Within r2SCAN meta-GGA, SrMgAg2Si2 [No. 164] is found to have a resistivity from phonons at 300 K (in the basal plane) of 18.26 μΩ cm, a resistivity from phonons at 300 K (along c) of 36.57 μΩ cm, an electron-phonon coupling constant λ of 0.442 and an electrons' mean free path at 300 K of 7.949 nm.

Within DFT-LDA, YScV2O8 [No. 82] (biaxially strained by +1.5% in the (001) plane) is found to have an energy relative to the unstrained cell of 4.837 meV/atom and a mean in-plane stress, positive in tension of 4.734 GPa.

Within DFT (PBEsol), In2Ga2AlAs5 [No. 160] (remark: without LO-TO splitting) is found to have a top optical phonon of 356 cm-1.

Ti2WAl5 [No. 47] was studied in DFT (PBEsol), where its bulk modulus equals 133 GPa.